Computed values

PET-OMAD-S (machine-learned potential) predicts that Hf6SnSi (No. 200) (using the Hf6WSi cell parameters) has a Hill shear modulus of 51.62 GPa, a Hill Young's modulus EH of 136.3 GPa, a C11 of 244.8 GPa, a C12 of 66.82 GPa, a C44 of 35.26 GPa and a polycrystalline Poisson's ratio ν (Hill average) of 0.320.
SG4 gives B2PSb (No. 160) a Hill shear modulus of 100.5 GPa, a Hill Young's modulus EH of 240.4 GPa, a C11 of 266.4 GPa, a C12 of 70.30 GPa, a C13 of 47.45 GPa and a C33 of 322.9 GPa.
PET-MAD-S 1.6 (machine-learned potential) gives Ga6AlN3As4 (No. 44) a Hill shear modulus of 56.63 GPa, a Hill Young's modulus EH of 143.5 GPa, a polycrystalline Poisson's ratio ν (Hill average) of 0.267, a Vickers hardness predicted by an empirical model of 8.550 GPa, an isotropic aggregate VP of 5.728 km/s and a transverse elastic wave velocity in the polycrystal of 3.231 km/s.
PET-OMat-S (machine-learned potential) predicts that Mg2BeCd2HgSe6 (No. 6) has a Hill shear modulus of 16.98 GPa, a Hill Young's modulus EH of 45.46 GPa, a polycrystalline Poisson's ratio ν (Hill average) of 0.339, an isotropic aggregate VP of 3.743 km/s, a transverse elastic wave velocity in the polycrystal of 1.848 km/s and a θD from elastic constants of 206.8 K.
SevenNet-l3i5 (machine-learned potential) predicts that Pt8Pb (I4/mmm) has a Hill shear modulus of 32.80 GPa, a Hill Young's modulus EH of 93.17 GPa, a C11 of 233.3 GPa, a C12 of 165.3 GPa, a C13 of 181.7 GPa and a C33 of 236.5 GPa.
PET-OMat-S (machine-learned potential) gives Cr5AlSi4 (No. 123) a Hill shear modulus of 34.48 GPa, a Hill Young's modulus EH of 95.00 GPa, a C11 of 177.0 GPa, a C12 of 121.0 GPa, a C13 of 108.5 GPa and a C33 of 147.2 GPa.
PET-OMat-S (machine-learned potential) predicts that TaTi5Co2 (No. 115) (remark: doubtful: the cell is unstable against strain in DFT) has a Hill shear modulus of 31.92 GPa, a Hill Young's modulus EH of 89.08 GPa, a C11 of 192.6 GPa, a C12 of 109.7 GPa, a C13 of 112.9 GPa and a C33 of 222.6 GPa.
PET-OMat-S (machine-learned potential) predicts that MoCrGaC (P-3m1) has a Hill shear modulus of 94.81 GPa, a Hill Young's modulus EH of 238.0 GPa, a C11 of 257.8 GPa, a C12 of 73.34 GPa, a C13 of 132.6 GPa and a C33 of 288.0 GPa.
DFT-r2SCAN predicts that B2AsSb (No. 160) has a Hill shear modulus of 107.0 GPa, a Hill Young's modulus EH of 246.6 GPa, a C11 of 267.7 GPa, a C12 of 46.81 GPa and a C13 of 35.29 GPa.
MACE-MPA-0+D3(BJ) (machine-learned potential) predicts that CaSnCd2O4 (No. 39) has a Hill shear modulus of 31.23 GPa, a Hill Young's modulus EH of 84.43 GPa, a maximum zone-centre phonon frequency ω_max of the modelled cell of 388.5 cm^-1, a polycrystalline Poisson's ratio ν (Hill average) of 0.352, an isotropic aggregate VP of 4.585 km/s and a transverse elastic wave velocity in the polycrystal of 2.193 km/s.
rVV10 predicts that CBrN (No. 160) (using the CIN cell parameters) has a Hill shear modulus of 3.15 GPa, a Hill Young's modulus EH of 7.34 GPa, a C11 of 4.40 GPa, a C12 of 0.84 GPa and a C13 of -1.00 GPa.
EAM (force field) predicts that PdPt2Al (P4/mmm) has a Hill shear modulus of 58.70 GPa, a Hill Young's modulus EH of 162.3 GPa, a C11 of 285.4 GPa, a C12 of 202.5 GPa, a C13 of 202.6 GPa and a C33 of 278.6 GPa.
DFT-PBEsol gives Rb2SI4 (No. 139) a Hill shear modulus of 5.23 GPa, a Hill Young's modulus EH of 13.15 GPa, a C11 of 17.40 GPa, a C12 of 4.55 GPa and a C13 of 5.62 GPa.
PET-OMat-S (machine-learned potential) predicts that Sc2Co3Al (P63/mmc) (on the lattice of Sc2Co3In) (remark: doubtful: it relaxed to a cell whose proportions differ from the given one's by over 8%) has a Hill shear modulus of 34.04 GPa, a Hill Young's modulus EH of 89.87 GPa, a C11 of 150.6 GPa, a C12 of 67.94 GPa, a C13 of 49.10 GPa and a C33 of 123.8 GPa.
SevenNet-0 (machine-learned potential) predicts that Cs2Eu2AsSb (No. 99) (remark: doubtful: it relaxed to a cell whose proportions differ from the given one's by over 8%) has a Hill shear modulus of 7.77 GPa, a Hill Young's modulus EH of 20.00 GPa, a C11 of 26.63 GPa, a C12 of 13.23 GPa, a C13 of 9.91 GPa and a C33 of 22.65 GPa.
DFT-PBEsol gives LiLa2TaO6 (P21/c) a Hill shear modulus of 55.45 GPa, a Hill Young's modulus EH of 141.0 GPa, a polycrystalline Poisson's ratio ν (Hill average) of 0.272, an isotropic aggregate VP of 4.907 km/s and a transverse elastic wave velocity in the polycrystal of 2.748 km/s.
PET-MAD-S 1.6 (machine-learned potential) predicts that Cd3HgSe4 (No. 160) has a Hill shear modulus of 14.45 GPa, a Hill Young's modulus EH of 39.39 GPa, a C11 of 71.83 GPa, a C12 of 38.12 GPa, a C13 of 33.63 GPa and a C33 of 76.14 GPa.
PET-OMat-S (machine-learned potential) gives EuAu (No. 63) a Hill shear modulus of 19.58 GPa, a Hill Young's modulus EH of 51.07 GPa, a polycrystalline Poisson's ratio ν (Hill average) of 0.304, an isotropic aggregate VP of 2.589 km/s, a transverse elastic wave velocity in the polycrystal of 1.373 km/s and a θD from elastic constants of 150.6 K.
DFT-PBEsol predicts that Li3SbSSe3 (No. 160) has a Hill shear modulus of 4.76 GPa, a Hill Young's modulus EH of 11.94 GPa, a C11 of 13.63 GPa, a C12 of 3.96 GPa and a C13 of 6.37 GPa.
MACE-MPA-0 (machine-learned potential) gives Hf2Zr2CN3 (No. 156) a Hill shear modulus of 141.2 GPa, a Hill Young's modulus EH of 356.2 GPa, a C11 of 466.4 GPa, a C12 of 161.7 GPa, a C13 of 119.4 GPa and a C33 of 507.2 GPa.
MACE-MPA-0 (machine-learned potential) gives RuFeCoGa (No. 216) a Hill shear modulus of 89.24 GPa, a Hill Young's modulus EH of 234.3 GPa, a C11 of 279.8 GPa, a C12 of 173.1 GPa, a C44 of 126.0 GPa and a polycrystalline Poisson's ratio ν (Hill average) of 0.313.
MACE-MPA-0 (machine-learned potential) gives CuBiO2 (P63/mmc) a Hill shear modulus of 21.91 GPa, a Hill Young's modulus EH of 60.49 GPa, a C11 of 106.4 GPa, a C12 of 55.05 GPa, a C13 of 74.37 GPa and a C33 of 174.1 GPa.
MACE-MPA-0 (machine-learned potential) predicts that Ag4In2SnSb (No. 6) (remark: doubtful: it relaxed to a cell whose proportions differ from the given one's by over 8%) has a Hill shear modulus of 8.28 GPa, a Hill Young's modulus EH of 23.55 GPa, a polycrystalline Poisson's ratio ν (Hill average) of 0.423, an isotropic aggregate VP of 2.730 km/s, a transverse elastic wave velocity in the polycrystal of 0.998 km/s and a θD from elastic constants of 119.5 K.
MACE-MPA-0 (machine-learned potential) gives Ba2IrAl (No. 160) a Hill shear modulus of 6.64 GPa, a Hill Young's modulus EH of 17.41 GPa, a C11 of 39.60 GPa, a C12 of 19.45 GPa, a C13 of 3.58 GPa and a C33 of 20.25 GPa.